{"compound": "a-HfO₂ (6.7 OH/nm²)", "system": "tetrakis(dimethylamido)hafnium adsorbed on a full inhibitor layer of ethanol (bound by EtOH + OH* → C2H5O* + H2O; 5.9 per nm²), less one molecule per cell,, simulation cell cross-section 1.19 nm²", "method": "HSE06-D3(BJ)//r2SCAN+rVV10", "remark": "not checked against measurements; one patch of a glass that a learned potential made", "molecular adsorption energy (negative if bound) [eV]": -0.94}
{"compound": "surface-bound CH₂CCHCH on PtSi (011) in the b < a < c axis setting, Si-terminated", "method": "rev-vdW-DF2", "shortest adsorbate-to-substrate C–Si bond distance [Å]": 1.86, "longest carbon-hydrogen bond length in the adsorbate [Å]": 1.10, "d_max(C-C) within the adsorbate [Å]": 1.47}
{"compound": "cleavage of the Si–N bond in the silicon nitride model cluster SiF₃-NHSiH₃ by aqueous HF₂⁻ in the presence of NH₄⁺", "system": "3 additional explicit water molecules, 1 M preassociated etchant, associative pathway", "method": "PBE0-D3(BJ)/SMD//B3LYP-D4", "remark": "this method missed its lab check", "ΔG of the product complex vs. separated reactants (25 °C) [kJ/mol]": -62.2}
{"compound": "InGaZnO₄ (amorphous, low density, 5.53 g/cm³)", "system": "Zn atom (neighbours O at 1.87, 2.02, 2.08 and 2.20 Å; H at 1.69 Å; nearest metal In at 2.90 Å; 1.69 Å from the defect) at interstitial H (charge 0; as H on metal; nearest metals Zn at 1.7 Å, In at 2.4 Å, Zn at 2.7 Å, Zn at 3.0 Å and Zn at 3.8 Å)", "method": "r2SCAN", "remark": "a learned potential made the glass; the structure isn't a minimum in HSE06; this form is never the stable one in HSE06", "local s spin magnetization inside the PAW sphere [electrons]": -0.013, "p component of the local spin magnetization in the PAW sphere [electrons]": 0.013, "d contribution to the atomic spin moment inside the PAW sphere [electrons]": 0.094}